crystal	case	theory	remark	result
β-Si<sub>3</sub>N<sub>4</sub>(0001), bare and reconstructed	one impact of a neutral 25 eV Ar atom, incident along the normal, aimed at a point 0.1 Å from the middle of the widest gap between the top atoms, on a line that passes 0.24 Å from N 1.7 Å below the top and 1.54 Å from Si 1.9 Å below the top, slab at 0 K	r²SCAN molecular dynamics	one trajectory, not a mean	largest depth attained by Ar along the inward normal from the uppermost host atom (negative above it) 1.00 Å; minimum projectile–N distance along the trajectory 1.74 Å; minimum projectile–Si distance along the trajectory 1.90 Å; max. recoil KE of any Si slab atom 2.04 eV; max. recoil KE of any N slab atom 9.48 eV
free sheet of graphene	one impact of a neutral 50 eV Ar atom, incident at 55° from the normal, on a line that passes 1.92 Å from C at the top and 1.27 Å from C at the top, slab at 0 K	r²SCAN molecular dynamics	one trajectory, not a mean	largest depth attained by Ar along the inward normal from the uppermost host atom (negative above it) -1.19 Å; minimum projectile–C distance along the trajectory 1.60 Å; max. recoil KE of any C slab atom 3.82 eV
α-cristobalite SiO2(101) with 4.9 single silanols per nm²	one impact of a neutral 25 eV Ar atom, incident along the normal, on a line that passes 0.60 Å from H 0.1 Å above the top and 1.31 Å from O 0.3 Å below the top, slab at 0 K	r²SCAN molecular dynamics	one trajectory, not a mean	largest depth attained by Ar along the inward normal from the uppermost host atom (negative above it) 4.13 Å; minimum projectile–H distance along the trajectory 1.51 Å; minimum projectile–O distance along the trajectory 1.89 Å; minimum projectile–Si distance along the trajectory 2.34 Å
bare amorphous Al2O3	one impact of a neutral 50 eV Ar atom, incident along the normal, on a line that passes 0.79 Å from O 0.6 Å below the top and 0.88 Å from Al 1.2 Å below the top, slab at 0 K	r²SCAN molecular dynamics	one trajectory, not a mean; a learned potential made the glass	largest depth attained by Ar along the inward normal from the uppermost host atom (negative above it) 0.62 Å; minimum projectile–Al distance along the trajectory 1.45 Å; minimum projectile–O distance along the trajectory 1.52 Å; max. recoil KE of any Al slab atom 17.38 eV; max. recoil KE of any O slab atom 10.96 eV
hydroxylated monoclinic HfO2(-111), with 2.3 terminal OH, 2.3 bridging OH and 2.3 H2O per nm²	one impact of a neutral 25 eV Ar atom, incident along the normal, on a line that passes 1.16 Å from H 0.2 Å above the top and 1.18 Å from O 0.3 Å below the top, slab at 0 K	r²SCAN molecular dynamics	one trajectory, not a mean	largest depth attained by Ar along the inward normal from the uppermost host atom (negative above it) 1.48 Å; minimum projectile–H distance along the trajectory 1.76 Å; minimum projectile–Hf distance along the trajectory 1.96 Å; minimum projectile–O distance along the trajectory 1.84 Å